Computed values

[BLYP] alpha-P3N5 in C2/c, As substituting for N (site 2 of 3), 1 in 20: computed widest DOS gap near the Fermi level E_F = 2.354 eV, computed HOMO-LUMO energy gap ΔE_HL = 2.354 eV; vs experimental value: P3N5 (amorphous): optical gap 5.1 eV (film, approximate value)
[B3LYP] Zn5Mg3S8 in P3m1, No. 156: computed widest DOS gap near the Fermi level E_F = 3.830 eV, computed HOMO-LUMO energy gap ΔE_HL = 3.830 eV
[r2SCAN] AgPdO2 in P2/m, No. 10, V_Pd⁰ (4-fold site), 24 atoms/cell: computed widest DOS gap near the Fermi level E_F = 0.412 eV, computed HOMO-LUMO energy gap ΔE_HL = 0.000 eV
[r2SCAN] Sr2Bi2O2Te3 in C2/m, neutral O vacancy, 27-atom cell: computed widest DOS gap near the Fermi level E_F = 0.727 eV, computed HOMO-LUMO energy gap ΔE_HL = 0.727 eV